Simulation summary

ordered Mg₀.₇₅Zn₀.₂₅O (space group Imm2, orthorhombic), point defect Va_O× (site 1 of 3), 32-atom cell, from the pure elements by rSCAN (remark: doubtful: it includes the strain energy of another functional's geometry) => formation energy 5.55 eV
rhombohedral beta-CuCNS, point defect Pt_Cu, 1 in 8 by AM05 (remark: doubtful: it includes the strain energy of another functional's geometry) => substitution energy 1.67 eV
CuCoAs (space group P4/nmm, tetragonal), point defect Bi_As, 1 in 8 by HSE (remark: doubtful: it includes the strain energy of another functional's geometry) => substitution energy 1.09 eV
Pd5PtGe8 (space group P2/m) by GGA-PBEsol => density of states within about 0.4 eV of the Fermi level 0.361 states/eV per atom, energy of mixing from Pt3Ge4 and Pd3Ge4 in the R-3m structure -2.357 meV/atom
Cd₂Zn₂Hg₂S₅Te (space group P1, triclinic) by r²SCAN => formation energy -0.60 eV per atom
cubic titanium disulfide, point defect Ba_Ti, 1 in 16 by r2SCAN+SOC (remark: doubtful: it includes the strain energy of another functional's geometry) => substitution energy 2.51 eV
(112̄0) AlBNP surface (space group P3m1, trigonal), 4.7 Å film by HSE => surface energy 1.49 J/m²
(001) NiPt surface (space group I4₁/amd, tetragonal), 9.5 Å film by GGA-PBEsol => surface energy 2.44 J/m²
Ti₂AlN (space group R3m, rhombohedral), point defect Nb_Ti (site 2 of 2), 1 in 14 by HSE => density of states within about 0.4 eV of the Fermi level 0.315 states/eV per atom
TaPt₂S₂Se₄ (space group Cm, monoclinic), point defect Va_S× (next to 2 Pt and 1 Ta), 27-atom cell, from the pure elements by r2SCAN+D3(BJ) => formation energy 2.09 eV
(112̄0) ordered In₀.₂₅Al₀.₇₅P₀.₇₅Sb₀.₂₅ surface (space group R3m, rhombohedral), 10.1 Å film by optPBE-vdW (remark: doubtful: it includes the strain energy of another functional's geometry) => surface energy 0.73 J/m²
MnPd12Au3 (space group P4/mmm), neutral Pd-on-Au antisite (site 1 of 2), 32-atom cell by r2SCAN+rVV10 (remark: doubtful) => spin polarisation near the Fermi level -16.77 %, net spin moment of the cell 14.26 μB
TiWP₂ (space group P3̄m1, trigonal) by r²SCAN => density of states within about 0.4 eV of the Fermi level 0.445 states/eV per atom
ordered Zr₀.₅Ti₀.₅O₂, (110) film, about 7 Å thick ({100} on the underlying tetragonal axes) by HSE => calculated smallest direct gap 4.301 eV
Sn₄Ge₂STe₅ (space group P3m1, trigonal), point defect Sb_Te (site 5 of 5), 1 in 20 by PET-OMAD-S (machine-learned potential) => substitution energy 0.61 eV
ScNb2Si2 (space group P4/mbm), neutral Nb-on-Sc antisite, 30-atom cell by GGA-PBEsol (remark: doubtful) => density of states within about 0.4 eV of the Fermi level 0.427 states/eV per atom
MgZrSc₅Sn (space group Amm2, orthorhombic) by GGA-PBEsol => longitudinal speed of sound in a polycrystal 5.251 km/s, transverse speed of sound in a polycrystal 2.981 km/s, elastic Debye temperature 350.6 K
(101̄0) BaMnP₂S₈ surface (space group P3̄, trigonal), 10.0 Å film by GGA-PBEsol => surface energy 0.51 J/m²
(101̄0) Pd₅Sn surface (space group R32, rhombohedral), 5.5 Å film by HSE12s => work function 4.89 eV
calcium orthostannate (space group Pbam, orthorhombic), point defect Pb_Sn, 1 in 4 by r2SCAN+rVV10 => calculated widest gap near the Fermi level 2.833 eV, calculated gap between filled and empty levels 2.833 eV [lab value: undoped Ca2SnO4 (Pbam): band gap = 5.05 eV]
pentatantalum trisilicide (space group Fmmm, orthorhombic), point defect Zn_Si (9-fold site), 1 in 12 by GGA-PBEsol => density of states within about 0.4 eV of the Fermi level 0.306 states/eV per atom
(100) K₂MgGeS₄ surface (space group I4̄2m, tetragonal), 7.6 Å film by mBEEF (remark: doubtful: it includes the strain energy of another functional's geometry) => surface energy 0.24 J/m²
Ga₄Bi₃Sb (space group P4̄3m, cubic) by r²SCAN => density of states within about 0.4 eV of the Fermi level 0.071 states/eV per atom, energy of mixing from GaSb and GaBi in the F-43m structure 5.188 meV/atom
TiMnFe2Ir2Al2 (space group P-4m2), neutral Ir-on-Fe antisite, 32-atom cell by GGA-PBEsol => density of states within about 0.4 eV of the Fermi level 0.484 states/eV per atom, spin polarisation near the Fermi level 79.39 %, net spin moment of the cell 13.03 μB, largest spin moment on one atom 2.829 μB
Co₅NiAl₆ (space group P2/m, monoclinic) by r²SCAN => formation energy -0.58 eV per atom
TiVO₄ (space group P2₁/m, monoclinic) by LDA+U => net magnetic moment 0.17 μB per atom
NiSeS₅F₂ (space group P1, triclinic) by BEEF-vdW (remark: doubtful: it includes the strain energy of another functional's geometry) => formation energy -0.51 eV per atom
Na₂Tl₃Br₅, (100) film, about 13 Å thick (on the ordered crystal's own axes) by HSE12+SOC => ionization potential 6.24 eV
Li3TaNb2Co3Al3 (space group Imm2) by r²SCAN => shear modulus (Hill average) 105.5 GPa, Young's modulus (Hill average) 258.9 GPa, energy of mixing from LiTaCoAl and LiNbCoAl in the F-43m structure -0.284 meV/atom, Poisson's ratio (Hill average) 0.227, longitudinal speed of sound in a polycrystal 6.574 km/s, transverse speed of sound in a polycrystal 3.907 km/s
A15 Nb₃Si, point defect Pt_Nb, 1 in 24 by PET-OMAD-S (machine-learned potential) => substitution energy -0.65 eV
tin disulfide (space group I4₁/amd, tetragonal), point defect Ca_Sn, 1 in 8 by DD-RSH-CAM => calculated widest gap near the Fermi level 1.627 eV [lab value: SnS2 (P-3m1): band gap = 2.1 eV (n-type)]
MgLaNi2Si2 (space group C2/m), Zn substituting for Ni, 1 in 8 by r2SCAN-L => density of states within about 0.4 eV of the Fermi level 0.567 states/eV per atom